{"formula": "non-crystalline InGaZnO4", "case": "O atom (bonded to 2 In, 1 Ga and 1 Zn; 3.26 Å from the defect) (the lower in coupling of 2 such) at an O vacancy holding two H (charge +2; as one H on metal and a hydroxyl; the missing O was bonded to 1 Ga and 3 Zn; nearest metals Zn at 1.8 Å, Zn at 1.9 Å, Zn at 2.7 Å, Ga at 3.1 Å and In at 3.4 Å)", "xc": "r2SCAN", "remark": "such values missed their lab check; a learned potential made the glass", "¹⁷O quadrupole coupling constant (C_Q) [MHz]": 2.26, "ηQ": 0.79}